Computed values

| Compound | Space group | Case | Theory | Remark | Result |
|---|---|---|---|---|---|
| BaCa$_{2}$Br$_{6}$ | P$\bar{3}$1m, no. 162 | uniaxial strain ε = +2.4% along [0001] | PET-OMat-S (machine-learned potential) | - | cell volume per atom 38.5 Å³/atom |
| TaInSe2 | P-6m2 | - | PET-MAD-S 1.6 (machine-learned potential) | - | formation energy -0.74 eV per atom |
| RbBe$_{3}$ZnPAs$_{2}$ | Pmm2, no. 25 | - | mBEEF | - | effective mass of electrons 0.29 mₑ |
| Sr$_{3}$Ti$_{2}$HfO$_{9}$ | P$\bar{3}$m1, no. 164 | - | DFT-HSE06 | - | theoretical minimum direct band gap 4.049 eV |
| Hf$_{4}$VS$_{6}$Se$_{4}$ | P3m1, no. 156 | - | r2SCAN+D3(BJ) | - | formation energy -1.57 eV per atom |
| ScIn2AuO6 | P-1 | - | r2SCAN+D3(BJ) | - | effective mass of electrons 1.06 mₑ |
| Ti$_{4}$ZnSiC$_{2}$ | P$\bar{6}$m2, no. 187 | - | mBEEF | doubtful: it includes the strain energy of another functional's geometry | formation energy -0.72 eV per atom |
| ZnNi2In | Pmm2 | on the lattice of ZnPt2In | DFT-PBEsol | - | average DOS within approximately ±0.2 eV of the Fermi level 0.544 states/eV per atom; mean magnitude of the group velocity on the Fermi surface 5.279 10⁵ m/s |
| Ba$_{2}$GaO$_{3}$Cl | P4/nmm, no. 129 | - | AM05 | - | directionally averaged hole effective mass (harmonic mean) 1.627 mₑ |
| SnS$_{2}$ | Fd$\bar{3}$m, no. 227 | under +1.8% shear between [001] and [110] | DFT-PBEsol | - | frequency of the lowest Γ-point optical mode (negative values denote imaginary frequencies) 56.44 cm^-1 |
| Y$_{4}$GaN$_{5}$ | C2/m, no. 12 | - | DFT-PBEsol | - | cell volume per atom 13.5 Å³/atom |
| Cu$_{3}$Al$_{5}$ | P$\bar{6}$m2, no. 187 | - | DFT-r2SCAN | - | cell volume per atom 14.0 Å³/atom |
| B2AsSb | R3m | +1.6% biaxial strain in the (0001) plane | sX-LDA | - | theoretical minimum direct band gap 1.460 eV |
| MnCrB$_{2}$ | Amm2, no. 38 | using the WCrB$_{2}$ cell parameters | DFT-HSE06 | - | average DOS within approximately ±0.2 eV of the Fermi level 0.203 states/eV per atom; largest local magnetic moment (spin contribution) 3.606 μ_B |
| CsKAuP | P21/m | at 4 GPa | DFT-PBEsol | - | theoretical minimum direct band gap 0.667 eV |
| K$_{2}$Li$_{4}$BiAs | Pmm2, no. 25 | - | rVV10 | doubtful: the gap is so narrow that the bands may be inverted | effective mass of electrons 0.12 mₑ |
| Nb$_{3}$W$_{4}$Mo | P4/mmm, no. 123 | - | PET-OMat-S (machine-learned potential) | - | cell volume per atom 16.8 Å³/atom |
| NbSTe | P3m1 | - | rVV10 | - | cell volume per atom 24.2 Å³/atom |
| V$_{4}$AuAlC$_{2}$ | P$\bar{6}$m2, no. 187 | - | DFT-HSE06 | doubtful: it includes the strain energy of another functional's geometry | formation energy -0.55 eV per atom |
| SrZnSO5 | C2/c | - | EV93 | - | effective mass of electrons 0.38 mₑ |
| KBa2SbO | P4/mmm | - | MACE-MPA-0+D3(BJ) (machine-learned potential) | - | C$_{44}$ 23.48 GPa; Poisson's ratio (Hill) 0.255; v$_{L}$ (polycrystal) 4.022 km/s; transverse elastic wave velocity in the polycrystal 2.307 km/s; Debye temperature from elastic wave velocities 244.5 K |
| ordered In$_{0.6}$Ga$_{0.4}$As$_{0.8}$Sb$_{0.2}$ | R3m, no. 160 | (0001) biaxial strain, ε = -1% | DFT-r2SCAN | - | lattice parameter along the a axis 4.217 Å; unit-cell parameter c 52.74 Å; density ρ 5.551 g cm⁻³; avg. NN distance r$_{NN}$ 2.549 Å; minimum distance from As to its nearest neighbors 2.452 Å; distance from As to its farthest first-shell neighbor 2.648 Å |
| RbInI2 | C2/c | - | DFT (LDA) | doubtful | directionally averaged hole effective mass (harmonic mean) 0.364 mₑ; maximum zone-centre vibrational frequency of the computational cell 110.6 cm^-1 |
| MgSnPAs | I2$_{1}$2$_{1}$2$_{1}$, no. 24 | - | PET-OMAD-S (machine-learned potential) | - | formation energy -0.28 eV per atom |